crystal & space group & case & method & remark & mean electron mass [m_e] \\
\hline
BiCo$_2$AsS$_2$ & #4 & - & vdW-DF-C09 & doubtful & 0.72 \\
α-SnSe & Pnma & +4.5% shear strain between [100] and [001] & rev-vdW-DF2 & - & 0.16 \\
Al$_2$YIn$_2$N$_5$ & #119 & - & DFT-PBEsol & - & 0.16 \\
Cd$_2$Ba$_7$Li$_2$P$_{12}$O$_{40}$ & #2 & - & DFT (r2SCAN) & - & 1.06 \\